r2SCAN+rVV10 gives ordered Ga0.125Al0.875P in F-43m a volume of 20.4 Å³/atom.